Simulation summary

unsupported 2-cation-layer ZrO2 (001) slab cleaved from the tetragonal P42/nmc phase, top and bottom surfaces each with 2 H2O added per 26 Å², Miller indices of the 3.6 × 3.6 × 5.2 Å cell / one-shot HSE06 on r2SCAN+rVV10 orbitals and geometries (remark: not checked against measurements; it may have no barrier to the lower form; only metastable) / energy relative to the bulk monoclinic (P21/c) phase and free H2O at 0 K 195.1 meV per cation
polar o-HfO2 (010) (bulk Pmn2_1, free-standing slab, 6 cation layers), top and bottom surfaces each with 1 H2O added per 26 Å², Miller indices of the 3.4 × 5.1 × 3.8 Å cell / one-shot HSE06 on r2SCAN+rVV10 orbitals and geometries (remark: not checked against measurements) / energy relative to the bulk monoclinic (P21/c) phase and free H2O at 0 K 244.3 meV per cation / energy of the crystal that it was cut from relative to the bulk monoclinic (P21/c) phase 136.2 meV per cation
isolated slab with 8 metal-atom layers built from bulk non-polar Pbcn Hf0.5Zr0.5O2 in the (101) orientation, 3 H2O adsorbed on each side of the slab per 41 Å² cell, Hf and Zr on alternating planes, indexed to a 4.9 × 5.7 × 5.2 Å bulk cell / PBEsol on r2SCAN+rVV10 geometries (remark: not checked against measurements) / energy relative to the bulk monoclinic (P21/c) phase and free H2O at 0 K 98.9 meV per cation / energy of the crystal that it was cut from relative to the bulk monoclinic (P21/c) phase 146.2 meV per cation